Calculated properties

the gas-phase ion-pair formation e⁻ + Pt(OH)(dmap) → Pt(dmap)⁺ + OH⁻ + e⁻ (dmap: 1-dimethylamino-2-propoxo) was studied in r2SCAN-D4//ωB97X-D3(BJ) (remark: not checked against measurements), where its thermodynamic threshold energy at 0 K equals 8.77 eV.
Within PBE0-D3(BJ)//ωB97X-D3(BJ), the gas-phase dissociative electron attachment e⁻ + SbMe2(OiPr) → SbMe(OiPr)⁻ + CH3 (remark: not checked against measurements) is found to have a thermodynamic threshold energy at 0 K of 1.50 eV.
the gas-phase ion-pair formation e⁻ + Zr(OMe)4(NHMe2) → Zr(OMe)4⁻ + HNMe2⁺ + e⁻ was studied in PBE0-D3(BJ)//ωB97X-D3(BJ) (remark: not checked against measurements), where its thermodynamic threshold energy at 0 K equals 9.18 eV.
the gas-phase dissociative ionization e⁻ + MnCp(CO)2(N2) → Mn(CO)2(N2)⁺ + Cp + 2 e⁻ was studied in ωB97M-V//ωB97X-D3(BJ), where its thermodynamic threshold energy at 0 K equals 10.25 eV.
Within B2GP-PLYP-D3(BJ)//ωB97X-D3(BJ), the gas-phase dissociative electron attachment e⁻ + Nb(SiMe3)Cl4 → Nb(SiMe3)Cl3⁻ + Cl (remark: not checked against measurements) is found to have a thermodynamic threshold energy at 0 K of 1.26 eV.
the gas-phase dissociative ionization e⁻ + Co(vtms)(CO)2(NO) → Co(vtms)(CO)2⁺ + NO + 2 e⁻ (vtms: vinyltrimethylsilane) was studied in B2GP-PLYP-D3(BJ)//ωB97X-D3(BJ) (remark: not checked against measurements), where its thermodynamic threshold energy at 0 K equals 7.84 eV.
Within CCSD(T)//ωB97X-D3(BJ), the gas-phase dissociative ionization e⁻ + SeMe(NEt2) → Se(NEt2)⁺ + CH3 + 2 e⁻ (remark: not checked against measurements) is found to have a thermodynamic threshold energy at 0 K of 9.60 eV.
the gas-phase dissociative ionization e⁻ + SiEt(NMe2)3 → SiEt(NMe2)2 + NMe2⁺ (rearranged) + 2 e⁻ was studied in PBE0-D3(BJ)//ωB97X-D3(BJ) (remark: not checked against measurements), where its thermodynamic threshold energy at 0 K equals 9.82 eV.